* Sn monomer at an A step (square microfacet) on Ni(111): RPBE distance to the nearest Ni atom at the step's foot 2.61 Å, Bader atomic charge at the step foot 0.38 e, magnitude of the Hirshfeld-partitioned spin moment at the step foot 0.06 Bohr magnetons